compound  functional  net Bader charge on the adsorbate [e]  work function change on adsorption (one adsorbate per 1.37 nm²) [eV]  highest harmonic wavenumber of the adsorbate [cm-1]
Al(CH3)2BrCl adsorbate on Al-terminated γ-TiAl (110)  rev-vdW-DF2  -0.92  0.32  3014